When the $\mathrm{Ca_{Al}}$-$\mathrm{Ga_{Al}}$ associate in corundum (Al$_{2}$O$_{3}$) (charge 0, spin 1/2, about C1 symmetry, nucleus: Al with 6 O at 1.81 to 2.03 Å, 2.0 Å from the atom with the most spin) is calculated with DD-PBE0 on HSE06 geometries (remark: the isotropic part lacks core polarization), the ²⁷Al isotropic hyperfine coupling constant is -15.4 MHz and the ²⁷Al anisotropic hyperfine constant b (A∥ = a + 2b) is -0.52 MHz.